Relaxed structures from a DFT study of the aqueous cleavage of the Si-N bond of Si(OPO(OH)2)(OH)2-NHSiH3 (a cluster model of nitride in phosphoric acid) by HO2⁻ (keeping its O-O bond); 3 further explicit waters

They can include metastable forms and fragments. Learned potentials proposed many of the starting structures.

The reactants' complex (15 H, 1 N, 11 O, 1 P and 2 Si atoms, charge -1, singlet), relaxed in B3LYP-D4 in a continuum of water:
30
pbc="F F F"
O 1.511 2.31 0.53
P 1.107 0.946 0.999
O 1.068 0.987 2.586
O 1.944 -0.224 0.523
O -0.41 0.678 0.583
Si -1.353 -0.44 -0.206
O -1.28 -1.861 0.59
O -0.882 -0.517 -1.763
N -2.976 0.064 -0.218
Si -3.823 0.913 -1.468
O 2.593 -0.529 -2.016
O 1.531 0.172 -2.69
O 1.18 -2.594 1.457
O 0.508 -1.305 3.769
O 2.045 2.682 -2.06
H 0.831 0.118 3.038
H 2.344 -0.432 -1.047
H -0.405 -2.219 0.884
H 0.031 -0.252 -2.054
H -3.524 -0.153 0.616
H -4.186 0.04 -2.616
H -2.999 2.027 -1.999
H -5.073 1.456 -0.882
H 1.748 1.141 -2.523
H 1.689 -3.368 1.176
H 1.623 -1.788 1.073
H -0.448 -1.407 3.899
H 0.738 -1.935 3.046
H 2.984 2.903 -2.147
H 1.884 2.589 -1.08

The products' complex (15 H, 1 N, 11 O, 1 P and 2 Si atoms, charge -1, singlet), relaxed in B3LYP-D4 in a continuum of water:
30
pbc="F F F"
O 2.642 -0.006 1.186
P 1.311 -0.494 0.706
O 1.229 -0.972 -0.727
O 0.783 -1.604 1.7
O 0.229 0.689 0.895
Si -0.738 1.672 0.014
O -1.533 2.669 1.022
O -1.852 0.898 -0.852
N -1.707 -2.38 1.114
Si -2.895 -1.542 2.092
O 0.198 2.521 -1.081
O 1.114 3.376 -0.333
O 2.572 0.364 -2.664
O -1.151 -1.462 -1.816
O 3.344 2.004 -0.568
H 3.193 1.498 -1.402
H -0.171 -1.934 1.492
H -1.027 3.269 1.591
H -1.646 0.01 -1.268
H -1.734 -3.399 1.206
H -2.811 -2.107 3.459
H -4.287 -1.691 1.591
H -2.554 -0.103 2.113
H -1.735 -2.165 0.111
H 2.086 -0.177 -1.99
H 3.258 -0.222 -3.014
H -1.107 -1.521 -2.782
H -0.21 -1.379 -1.499
H 1.988 2.872 -0.43
H 3.208 1.318 0.131

An intermediate (15 H, 1 N, 11 O, 1 P and 2 Si atoms, charge -1, singlet), relaxed in B3LYP-D4 in a continuum of water:
30
pbc="F F F"
O -2.543 -1.214 0.623
P -1.496 -1.285 -0.45
O -1.963 -1.217 -1.883
O -0.667 -2.631 -0.204
O -0.453 -0.115 -0.182
Si 0.85 0.696 -0.85
O 2.376 0.121 -0.5
O 0.489 2.142 -1.59
N 0.969 1.692 0.824
Si -0.353 2.861 1.188
O -0.177 0.075 -3.29
O 0.91 -0.231 -2.38
O 1.146 -2.918 -2.142
O 0.945 -0.311 2.916
O -1.777 -0.294 3.023
H -0.94 -0.426 -2.863
H 0.001 -2.828 -0.925
H 2.774 -0.451 -1.173
H 0.219 2.032 -2.517
H 1.87 2.185 0.84
H -0.439 2.977 2.661
H -1.624 2.354 0.642
H 0.02 4.161 0.598
H 1.035 0.985 1.587
H 0.791 -3.363 -2.926
H 1.117 -1.95 -2.354
H -0.043 -0.365 2.985
H 1.212 -1.149 2.511
H -2.165 -0.884 3.685
H -2.082 -0.65 2.144

An intermediate (15 H, 1 N, 11 O, 1 P and 2 Si atoms, charge -1, singlet), relaxed in B3LYP-D4 in a continuum of water:
30
pbc="F F F"
O -2.369 -1.119 1.006
P -1.412 -1.493 -0.108
O -1.856 -0.992 -1.485
O -1.018 -2.965 -0.103
O -0.027 -0.678 0.221
Si 1.1 0.283 -0.467
O 2.667 -0.197 -0.334
O 0.636 1.511 -1.449
N 1.229 1.387 1.046
Si 1.111 0.57 2.662
O 0.037 -0.616 -3.123
O 1.102 -0.895 -2.194
O -3.101 1.41 1.241
O 0.931 -3.381 -1.781
O -0.996 3.105 1.072
H -0.799 -0.787 -2.533
H -2.826 0.451 1.128
H 3.06 -0.725 -1.043
H 0.368 1.254 -2.349
H 0.439 2.081 1.001
H 1.838 -0.711 2.601
H -0.32 0.4 2.961
H 1.748 1.487 3.632
H 2.087 1.951 0.991
H -3.757 1.569 0.546
H 1.092 -1.932 -2.064
H 0.184 -3.32 -1.098
H 1.705 -3.717 -1.301
H -1.781 2.494 1.096
H -1.07 3.576 0.228

A reactant or product on its own (5 H, 8 O, 1 P and 1 Si atoms, singlet), relaxed in B3LYP-D4 in a continuum of water:
15
pbc="F F F"
O 1.354 1.536 0.645
P 1.282 0.691 -0.564
O 1.033 1.558 -1.846
O 2.573 -0.131 -0.924
O 0.131 -0.38 -0.485
Si -1.324 -0.641 0.258
O -1.391 -2.168 0.767
O -2.576 -0.447 -0.738
O -1.483 0.512 1.449
O -0.377 0.386 2.389
H 0.961 1.082 -2.693
H 2.881 -0.762 -0.247
H -0.635 -2.582 1.212
H -2.747 0.406 -1.168
H 0.319 0.94 1.945
